Simulation summary

crystal & system & functional & remark & result \\
\hline
hydroxylated (101) face of α-cristobalite SiO2 with 4.9 OH nm⁻² present as single silanols & band of the O-H stretch of OH bonded to Si (the lower in wavenumber of 2 such; 2 modes per cell) at the reacting site after the step O-HfCl3* + Me2NNH2 → O-HfCl2(NHNMe2)* + HCl (earlier: HfCl4 binds at O-H and loses Cl as HCl), computational cell 1.6 nm² in area & r2SCAN+rVV10 & such values missed their lab check in r2SCAN+rVV10; the product may have lower forms & intensity-weighted band centre (harmonic) 3806 1/cm; Morse-estimated fundamental ν01 3620 1/cm; harmonic freq. (deuterated, H → D) 2772 1/cm \\
β-Si3N4(0001) with 6.0 NH2 and 6.0 NH per nm² & band of the symmetric N-H stretch of NH2 bonded to Si (one mode per cell) at the reacting site after the step N-H* + HfCl4 → N-HfCl3* + HCl, 1.5 nm² cell & PBEsol & such values missed their lab check in r2SCAN+rVV10; the product may have lower forms & harmonic normal-mode frequency 3453 1/cm \\